Computed values

KGaSiS4 (I-4) (I-4 order with 33% unlike pairs) was studied in HSE12s (remark: doubtful: it includes the strain energy of another functional's geometry), where its ΔE relative to the I-4 ordered structure (100% unlike pairs) equals 61.86 meV per atom.